[PBE0-D3(BJ)/SMD//B3LYP-D4] the aqueous oxidation of the Ge-Ge bond of Ge(GeH3)(OH)2-GeH3 (a cluster model of germanium) by H2SO5, 3 further explicit waters, etchant at 1 mol/L, its parts already together, multistep oxidation (remark: this method missed its lab check; ωB97M-V's barriers for Ge and SiGe are far above those from measured etch rates): largest free energy barrier at 25 °C measured from the reactants or any preceding minimum = 88.4 kJ/mol, log10 of the pseudo-first-order Eyring rate constant per bond in s⁻¹ at 25 °C and 1 mol/L preassociated etchant = -2.7
[r2SCAN meta-GGA] In₂O₃ in the amorphous phase, H atom (neighbours In at 1.81 Å (which has 4 O), In at 2.27 Å (5 O); nearest O at 2.47 and 2.49 Å; H at 2.12 Å) at an O vacancy holding two H (charge 0; as two H on metals; the missing O was bonded to 4 In; nearest metals In at 2.0 Å, In at 2.2 Å, In at 2.3 Å, In at 2.4 Å and In at 3.3 Å) (remark: such values missed their lab check, which had only other elements; a learned potential made the glass): ²H quadrupolar coupling constant (C_Q) = 0.055 MHz, asymmetry parameter η of the electric field gradient tensor = 0.06
[r2SCAN meta-GGA] amorphous In-Ga-Zn-O (In:Ga:Zn = 4:1:1), O atom (bonded to 3 In and 1 Zn; 3.44 Å from the defect) at an O vacancy holding two H (charge +2; as one H on metal and a hydroxyl; the missing O was bonded to 3 In; nearest metals In at 2.1 Å, In at 2.1 Å, In at 2.2 Å, In at 3.0 Å and In at 3.5 Å) (remark: not checked against measurements; a learned potential made the glass; the structure isn't a minimum in HSE06; without the cell's charged background, about 0.2 eV higher per unit of positive charge; with the core hole its sign may differ): initial-state ΔBE(O 1s) vs. the O mean in the defect-free film = 0.34 eV, initial-state ΔBE(O 1s) vs. the same atom without the defect = 0.18 eV
[DD-RSH-CAM] ordered GeSe₀.₂₅S₀.₇₅ in P1̄, Te_Se center, ordered alloy: only stable charge state = 0.00 e
[PBEsol on HSE06 geometries] diamond cubic Si in Fd3̄m, nearest-neighbor S_Si–As_Si pair, charge 0, spin 1/2, about Cs symmetry, nucleus: Si with 4 Si at 2.36 to 2.37 Å, 5.88 Å from the atom with the most spin, mean of 2 alike (remark: the cell is far too small for this state; the isotropic part lacks core polarization): isotropic ²⁹Si hyperfine parameter A_iso = -19.2 MHz, ²⁹Si anisotropic hyperfine parameter b (with A∥ = a + 2b) = -0.37 MHz
[r2SCAN meta-GGA] Rh₂Si (rhodium silicide) in Pnma, (100) slab, Co2Si-type structure, axes b < a < c, 16.4 Å slab, relaxed in the 1×1 cell, cut between atomic planes 0.72 Å apart, with Rh outermost on both sides, on one of the slab's two faces, for the outermost Rh atom: nearest-neighbor Rh–Si distance (smaller of 2 distinct values) = 2.319 angstrom, minimum Rh–Si separation (largest of its 2 different values) = 2.372 angstrom
[HSE06 hybrid DFT] low quartz (SiO₂), nearest-neighbor Oᵢ–S_O pair, charge -1, spin 1/2, about C1 symmetry, nucleus: O with 2 Si at 1.62 Å, 2.77 Å from the atom with the most spin (remark: this charge is never the stable one): l = 1 component of the spin population in the atom's PAW sphere = 0.012 electrons
[LAK on r2SCAN geometries] amorphous Ga-Zn oxide (Ga:Zn = 5:1), O atom (bonded to 2 Ga and 1 Zn; 3.60 Å from the defect) at interstitial H (charge +1; as a hydroxyl; nearest metals Ga at 2.4 Å, Ga at 2.5 Å, Ga at 2.9 Å, Ga at 3.0 Å and Ga at 3.0 Å) (remark: such values missed their lab check; a learned potential made the glass): oxygen-17 quadrupolar coupling C_Q = 4.37 MHz
[r2SCAN on HSE06 geometries] monoclinic ZrO₂, nearest-neighbor Hᵢ–Y_Zr pair, charge -1, spin 1/2, about C1 symmetry, nucleus: Zr with 7 O at 2.08 to 2.26 Å, 3.24 Å from the atom with the most spin (remark: this charge is never the stable one): integrated spin magnetization in the atom's Voronoi volume = 0.153 electrons
[ωB97M-V/C-PCM//B3LYP-D4] aqueous cleavage of the Si-Si bond of Si(OH)F-Si on an edge of a ten-atom cage cut from silicon and capped with H, as on a (100) face (a cluster model of silicon) by acid hydrolysis with H3O⁺, 3 added explicit waters, c(etchant) = 1 mol/L, direct no-adduct path instead of the lowest path located (remark: this method missed its lab check; probably too high, as the hydronium must stay beside the bond): largest free energy barrier at 25 °C measured from the reactants or any preceding minimum = 149.6 kJ/mol
[r2SCAN ΔSCF on HSE06 geometries] m-HfO₂(001) on a-SiO₂, O atom (bonded to 2 Si at 1.62 to 1.63 Å with an angle of 146°; 4.3 Å from the defect's centre; 3.6 Å into the amorphous SiO2 from the interface) at an O vacancy (charge +2; 6.2 Å into the amorphous SiO2 from the interface) in a stack (remark: atoms' shifts narrowly missed their lab check; one small model of the interface; includes a wider rearrangement of the stack; atoms move off their sites; not converged with the cell's size): O 1s core-level shift (CLS) referenced to the same atom in the defect-free cell = 0.70 eV
[r2SCAN+rVV10] wurtzite GaN co-doped with Sr (4.17% of cation sites) and Ti (4.17% of cation sites), fully relaxed, one Ga₄₄Sr₂Ti₂N₄₈ SQS, uniform switching through the layered hexagonal (P6_3/mmc) structure (remark: this method missed its lab check; real films switch at far lower fields): forward-switching intrinsic Ec, from the steepest gradient of the energy–polarization path = 38.5 MV/cm, intrinsic coercive field from the maximum slope of the switching path, backward = 38.6 MV/cm
[LAK on r2SCAN+rVV10 geometries] 2H-MoTe₂ (space group P63/mmc) with I replacing 2.08% of the Te atoms (5.4×10²⁰ cm⁻³), bulk layered material, ordered neutral dopants, lattice constants fixed at pristine r2SCAN+rVV10 values, SOC neglected (remark: not checked against measurements): VBM energy of the doped crystal relative to the pristine VBM, after alignment at the host cores = -0.021 eV, Bloch spectral weight of the VB edge = 99 %, fraction of the valence band edge state on iodine = 0.1 %, exchange splitting of the valence band maximum (minority minus majority spin) = 0.039 eV, conduction-band shift ΔEc relative to the undoped crystal, aligned at the host cores = -0.044 eV, Bloch character retained by the conduction band edge = 87 %
[B3LYP-D4/C-PCM] F⁻ attack on SiH(SiH₃)F–H (molecular model of silicon) in water with rupture of the Si–H bond, with 3 extra explicit water molecules and 1 M etchant, via an associative route (remark: this method missed its lab check): ΔG at 25 °C from the lower to the upper of the two points defining the ωB97M-V barrier = 86.4 kJ/mol
[HSE06 hybrid DFT] zinc-blende InP, nearest-neighbor V_In–Zr_In pair, in the lowest-energy configuration along its migration path (remark: the same calculation in r2SCAN missed its lab check): P_min (q = -2, EF at VBM), lowest principal value of the elastic dipole tensor Pij (P > 0 for expansion) = -7.7 eV, intermediate principal double-force moment of the defect (elastic dipole, positive = expansive), charge -2, Fermi level at the top of the valence band = -6.9 eV, elastic dipole tensor, max. principal value (q = -2, EF at VBM, > 0 for expansion) = -6.2 eV
[r2SCAN+rVV10] H-terminated Si₀.₅Ge₀.₅(100)-(2×1) (one H per dimer atom), band of the Hf-N stretch of N bonded to two C and Hf (mixed with the rock of CH3 bonded to C; 2 modes per cell) at the reacting site after the step Si-H* + Hf(NEtMe)4 → Si-Hf(NEtMe)3* + HNEtMe, cell covering 1.2 square nanometres (remark: one random arrangement of the alloy; the product may have lower forms): harmonic freq. (intensity-weighted avg.) = 585 cm^-1, harmonic vibrational frequency upon H-to-D isotopic substitution = 509 cm^-1